Calculated properties

HSE06 on r2SCAN+rVV10 geometries run on vacuum-separated ZrO2 (100) slab containing 5 cation planes and constructed from the tetragonal structure (space group P42/nmc), pristine surface, indexed using lattice parameters 3.6, 3.6 and 5.2 Å (remark: not checked against measurements; the k-mesh can miss a band edge) finished: IP (average of both sides) = 6.11 eV, mean electron affinity of the two faces = 1.50 eV, calculated bandgap (counting any surface states) = 4.61 eV
ωB97M-V without VV10//ωB97X-D3(BJ) run on gaseous Sr(C5Me5)2, name: bis(pentamethylcyclopentadienyl)strontium (remark: not checked against measurements) finished: orientationally averaged static electronic polarizability = 38.4 Å3
r2SCAN + Landauer transport run on W-decorated bcc Mo Σ11(113)[1-10] symmetric tilt GB, sitting substitutionally on Mo positions, solute excess counted as 3.04 solute atoms per nm² (remark: this method missed its lab check on pure metals' clean boundaries; the solute hardly binds there; the solute's site lies off the boundary plane; may not be converged) finished: change in specific resistance relative to the clean grain boundary = 0.016 fΩ m², ASR (area-specific resistance) = 0.874 fΩ m², mean reflection coefficient for electrons = 51.6 %, G/A (Landauer) = 0.5907 ×10¹⁵ S/m²
r2SCAN on HSE06 geometries run on β-Ga2O3 (C2/m), oxygen–oxygen defect pair (O_i–O_i), charge +1, spin 1/2, about C1 symmetry, nucleus: Ga with 4 O at 1.79 to 2.03 Å, 2.41 Å from the atom with the most spin (remark: this charge is never the stable one) finished: nuclear quadrupole coupling constant (NQCC) of gallium-69 = 69.4 MHz, Voronoi atomic spin population ρ = -0.002 electrons
PBEsol on HSE06 geometries run on alpha-quartz SiO2 (P3221), copper–aluminum defect pair (Cu_i–Al_Si), charge +1, spin 1/2, about C1 symmetry, nucleus: Cu with 3 O at 1.86 to 1.99 Å, part of the defect and with the most spin (remark: transition-metal guests' couplings missed their lab check; the orbital term is left out, and may be large) finished: ⁶³Cu anisotropic hyperfine constant b (A∥ = a + 2b) = -209 MHz
HSE06 + one-dimensional multiphonon theory run on monoclinic HfO2, substitutional silver impurity at the hafnium site (Ag_Hf), N↑ − N↓ equivalent to 1 μB at q = +2 and 0 μB at q = +1, higher-lying local minimum at q = +1 (remark: the host also self-traps holes; such values missed their lab check badly, and real capture can be far faster) finished: direct nonradiative multiphonon hole capture cross section at T = 300 K, initial charge state +1 = 1.2e-20 cm², direct nonradiative multiphonon hole capture cross section at T = 150 K, initial charge state +1 = 8.8e-23 cm², direct nonradiative multiphonon hole capture cross section at T = 450 K, initial charge state +1 = 1.2e-19 cm², hole capture coefficient C_p at 300 K by direct multiphonon capture, initial charge state +1 = 8.2e-14 cm³/s, activation energy of the hole capture cross section near 300 K for charge state +1 = 0.16 eV
r2SCAN+rVV10 run on SF6 adsorbed on bare α-Al2O3(0001), coverage 0.73 per nm², intact finished: sum of the net atomic Bader charges over the adsorbate = -0.02 e, adsorption-induced change in vacuum level, ΔE_vac = -0.46 eV
rev-vdW-DF2 run on N2H4* dissociation to NH2NH* and H* on the Ru(0001) surface with 1.9 preadsorbed EtCp ligands per nm², surface cell area 1.59 nm² (remark: this method missed its lab check on clean surfaces' barriers; any barrier to entering the layer is left out) finished: energy of the activated complex relative to the reactant in the gas phase = -0.31 eV
rev-vdW-DF2 run on TaH2 (Fm-3m) finished: atomic volume = 7.7 Å³ per atom
transition-state theory on HSE06-D3(BJ)//r2SCAN+rVV10 run on Si(100)-(2×1), with one Cl on each dimer atom, reaction Cl* + AsH3 → AsH2* + HCl, 1.18 nm² cell, gas at 10 Pa (remark: r2SCAN+rVV10 missed its lab check on sticking probabilities) finished: k_B T² d ln k/dT for the reaction from the adsorbed state at 250 °C = 0.96 eV, log10 of the rate constant from the adsorbed state in s⁻¹ at 250 °C = 1.4, log10(k_rev/s⁻¹) at 250 °C = 8.6, log10 of the reaction probability at 250 °C = -11.5
PBEsol run on P42/nmc-phase Hf0.5Zr0.5O2 with 3.12% Ga and 3.12% Sc cation substitution, compensated by vacancies on 1.56% of the O sites, stress-free, Hf15Zr15GaScO63 SQS supercell, one configuration (remark: the same calculation in r2SCAN+rVV10 missed its lab check) finished: energy above the polar orthorhombic phase (Pca2_1) = 21.5 meV per formula unit
r²SCAN run on amorphous multicomponent oxide with In, Ga and Zn cations in a mole ratio of 2:1:1, Ga atom (neighbours O at 1.78, 1.80 and 1.85 Å; nearest metal In at 3.04 Å; 2.18 Å from the defect) at an O vacancy (charge +1; the missing O was bonded to 3 In and 1 Ga; nearest metals In at 1.9 Å, Ga at 2.2 Å, In at 2.7 Å, In at 3.4 Å and In at 3.6 Å) (remark: a learned potential made the glass; this form is never the stable one in HSE06) finished: site-projected s spin magnetisation (PAW sphere) = 0.029 electrons, p-projected spin density integrated over the atomic PAW sphere = 0.054 electrons, d-orbital spin population in the atom's PAW sphere = 0.015 electrons
HSE06 (relaxed in HSE06) run on an interstitial O2 molecule in amorphous In-Ga oxide (In:Ga = 1:2), at a site beside a void where it rests at charge 0 as a triplet O2 molecule, with O bonded to no metal, and O bonded to no metal (remark: a learned potential made the glass; not checked against measurements, and a related check on crystals missed; one site in one model; includes a lasting rearrangement of the glass) finished: correlation energy U = 0.14 eV
transition-state theory on r2SCAN+rVV10 run on bare Co(0001), reaction [C5H14NSi]* + CoCp2 → C5H5* + [C5H14NSi]Co(C5H5)* (CoCp2 = bis(cyclopentadienyl)cobalt) at a full inhibitor layer of (dimethylamino)trimethylsilane (bound by SiMe3(NMe2) → SiC5H14N* + ½ H2; 2.0 per nm²), less one molecule per cell,, 1.47 nm² cell, gas at 10 Pa (remark: not checked against measurements; from a constrained structure, not a true saddle; the final products' energy is unknown; with estimated vibrations) finished: log₁₀ of the net reaction rate per surface site (s⁻¹) at 150 °C, side reactions ignored = -17.1, log₁₀ of the net reaction rate per surface site (s⁻¹) at 250 °C, side reactions ignored = -13.8, log₁₀ of the net reaction rate per surface site (s⁻¹) at 350 °C, side reactions ignored = -11.8
RPBE//rev-vdW-DF2 run on decomposition of surface-bound CH3CH2CH2C to surface-bound CH3CH2CHC and hydrogen adatom on Pt(111) (remark: not checked against measurements) finished: reaction energy relative to isolated adsorbed species, without coadsorbate interactions = 0.39 eV
r2SCAN with HSE06 band edges + a polaron self-interaction correction run on YAl3N4 (Cm), Ti on Y's site, an ordered alloy (remark: this method missed its lab check on levels) finished: ZPL position for hole capture by a center of charge 0 = 2.96 eV, Franck-Condon shift d_FC for capture of a hole by a center of charge 0 = 0.65 eV, mean energy of the phonons coupled to hole capture by a centre of charge 0 = 86 meV, lower bound on the HR factor for hole capture at charge 0 = 7.5, classical barrier for nonradiative hole capture in charge state 0 = 2.08 eV, FWHM at 300 K of the luminescence from hole capture by a centre of charge 0 = 0.57 eV
RPBE//rev-vdW-DF2 run on Rh(C2H4)2Cp adsorbed on Rh(211) precovered with 15.7 H per nm², surface cell area 1.78 nm² (remark: the same calculation in rev-vdW-DF2 missed its lab check on clean surfaces) finished: formation energy (against Rh(C2H4)2Cp(g)) = 0.81 eV
PBE0-D3(BJ)//ωB97X-D3(BJ) run on gaseous SnCl2I2, name: dichlorodiiodotin (remark: not checked against measurements) finished: vertical ionization energy = 9.73 eV, IP_ad = 9.50 eV, AEA = 2.78 eV
binary-encounter-Bethe (BEB) theory on Hartree-Fock orbitals with an ωB97M-V threshold run on gaseous [MgBr2]2, name: magnesium dibromide dimer (remark: not checked against measurements) finished: electron collisional ionisation rate coefficient in a Maxwellian plasma with kT_e = 2 eV = 6.7e-16 m³/s, electron collisional ionisation rate coefficient in a Maxwellian plasma with kT_e = 3 eV = 5.6e-15 m³/s, electron collisional ionisation rate coefficient in a Maxwellian plasma with kT_e = 5 eV = 3.5e-14 m³/s, electron collisional ionisation rate coefficient in a Maxwellian plasma with kT_e = 10 eV = 1.7e-13 m³/s
PBEsol ΔSCF on HSE06 geometries run on bilayer of a-HfO2 on top of a-Al2O3, O atom (bonded to 1 Al at 1.77 Å and 2 Hf at 2.05 to 2.57 Å; 1.6 Å from the defect's centre; 0.5 Å into the amorphous HfO2 from the interface) at an O vacancy (charge +2; 1.0 Å into the amorphous Al2O3 from the interface) in a stack (remark: atoms' shifts narrowly missed their lab check; one small model of the interface; includes a wider rearrangement of the stack) finished: oxygen 1s binding energy minus its average over the interior of the amorphous HfO2 lacking the defect = 0.49 eV, ΔE_init(O 1s) relative to the mean binding energy inside defect-free a-HfO2 = 0.22 eV, final-state contribution to the O 1s core-level shift relative to the mean line inside defect-free amorphous HfO2 = 0.27 eV
DLPNO-CCSD(T)/CBS//B3LYP-D4 plus ωB97M-V/SMD solvation run on neutral aqueous hydrolysis of SiH3-Cl at the Si–Cl bond, 3 additional explicit water molecules, pure water, associative mechanism (remark: this method missed its lab check) finished: relative Gibbs energy of the pre-reactive complex (25 °C, separated reactants as zero) = 21.6 kJ mol⁻¹, G_rel of the intermediate (adduct, 25 °C, separated reactants as reference) = 18.0 kJ mol⁻¹, G_rel of transition state 2 (H transfer and Si–Cl bond rupture, 25 °C, zero at the isolated reactants) = 33.5 kJ mol⁻¹, ΔG_PC relative to isolated reactants (T = 25 °C) = 2.2 kJ mol⁻¹
r2SCAN+rVV10//rev-vdW-DF2 run on the reaction Co(acac)2* → Co(CH3C(O)CHC(CH2)O)(acac)* + H* on Co/Si-terminated CoSi(100), acac: acetylacetonate (remark: the same calculation in rev-vdW-DF2 missed its lab check; may be bound too weakly, as this method favours another spin; the slab's lower magnetic state isn't used) finished: reaction barrier measured from the adsorbed reactant = 0.55 eV, energy of the activated complex relative to the reactant in the gas phase = -2.26 eV
r2SCAN+rVV10 run on molybdenite (MoS2) (P63/mmc), magnesium interstitial (Mg_i) finished: d_NN(Mg–S) at q = 0 = 2.46 Å
rev-vdW-DF2 run on (0001)-oriented β-Si3N4 with 6.0 NH2 and 6.0 NH surface species per nm², band of the rock of NH2 bonded to Hf and Si (mixed with the twist of NH2 bonded to Hf and Si; one mode per cell) at the reacting site after the step N-H* + Hf(OMe)4 → N-Hf(OMe)3* + MeOH, cell area 1.5 nm² (remark: such values missed their lab check in r2SCAN+rVV10; the product may have lower forms; less sure, as it couples to atoms that were held) finished: harmonic vibrational wavenumber ν̃ = 840 cm⁻¹
PBEsol + Boltzmann transport with a constant mean free path run on Ir5Mg2SiB2 (P4/mbm), r²SCAN geometry (remark: the same calculation in r2SCAN missed its lab check; the mean Hall coefficient's sign depends on the scattering that is assumed; so anisotropic that a polycrystal's value can lie far from the mean) finished: ordinary Hall coefficient for B ∥ a and ω_cτ ≪ 1 at 295 K (R_H < 0 for electrons) = 4.37 ×10⁻¹⁰ m³/C, weak-field ordinary Hall constant at 295 K for a c-axis field (positive if hole-like) = -12.2 ×10⁻¹⁰ m³/C, orientation-averaged normal Hall coefficient at 295 K (low field, negative for n-type conduction) = -1.15 ×10⁻¹⁰ m³/C
LAK on r2SCAN geometries run on amorphous Ga-Zn oxide (Ga:Zn = 1:1), Zn atom (neighbours O at 1.88, 2.03, 2.03 and 2.06 Å; H at 2.00 Å; nearest metal Ga at 2.78 Å; 2.0 Å from the defect) at interstitial H (charge 0; as H on metal; nearest metals Zn at 1.7 Å, Zn at 2.0 Å, Ga at 3.0 Å, Ga at 3.1 Å and Ga at 3.1 Å) (remark: a learned potential made the glass; the isotropic part lacks core polarization; this form is never the stable one in HSE06) finished: ⁶⁷Zn isotropic hf coupling = -34.4 MHz, ⁶⁷Zn hyperfine coupling A_xx (smallest-magnitude principal value) = -24.6 MHz, principal value of A(⁶⁷Zn) with the second-largest magnitude = -33.0 MHz, principal ⁶⁷Zn hyperfine coupling constant of largest magnitude = -45.6 MHz
unimolecular rate theory on r2SCAN-D4//PBE0-D3(BJ) run on gaseous AlH2I, 10 Pa in N2 carrier gas at 100 Pa (remark: the same calculation in ωB97M-V missed its lab check on main-group rates; the program warned about an electronic state) finished: log10 of the summed rate of all one-step unimolecular decomposition pathways in s⁻¹ at 100 °C = -26.8, log10 of the summed rate of all one-step unimolecular decomposition pathways in s⁻¹ at 200 °C = -18.7, log10 of the summed rate of all one-step unimolecular decomposition pathways in s⁻¹ at 300 °C = -13.5, log10 of the summed rate of all one-step unimolecular decomposition pathways in s⁻¹ at 400 °C = -9.8
RPBE run on the C11b MoSi2(110) / 7.1 C atoms per nm² / C11b MoSi2(110) junction, listed from the bottom up, close-packed rows parallel (remark: the same calculation in r2SCAN missed its lab check; an idealized interface; a lower structure may exist) finished: W_sep at the weakest cut = 2.64 J/m2
HSE06 on r2SCAN+rVV10 geometries run on antipolar orthorhombic (Pbca) ZrO2 with Y on 6.25% of the cation sites and compensating vacancies on 1.56% of the O sites, clamped to the polar phase's (111) plane at 0% biaxial strain, in its own lowest orientation, one quasi-random Zr30Y2O63 cell (remark: not checked against measurements) finished: HOMO energy relative to the polar Pca2_1 film, anion-aligned = -0.10 eV, CBO with respect to the polar Pca21 film, aligned at the anions = 0.00 eV
detailed balance with unit sticking on r2SCAN+rVV10//rev-vdW-DF2 run on Al(CH3)Br2 adsorbate on Al3Ti(110), Al-terminated (remark: the same calculation in rev-vdW-DF2 missed its lab check on binding energies) finished: log10 k_des (s⁻¹) at 200 °C = -3.1, log10 k_des (s⁻¹) at 300 °C = 0.4, log10 k_des (s⁻¹) at 400 °C = 2.8
CCSD(T)//PBE0-D3(BJ) run on gas-phase reaction Al(N(CH3)2)2I → AlH(N(CH3)2)I + CH3NCH2 (remark: the same calculation in ωB97M-V missed its lab check on main-group barriers) finished: ΔH‡_298 (single step) = 177.2 kJ mol⁻¹
HSE06 run on CuAu-type In0.5Ga0.5As, substitutional platinum impurity at the gallium site (Pt_Ga), spin-polarized, total moment 0 μB at charge state +1 and 1 μB at charge state 0 (remark: the spin is unsure) finished: offset ΔQ of the potential energy curve minima for charge states +1 and 0 = 1.84 amu^½ Å, ΔR_max between charge states +1 and 0 = 0.07 Å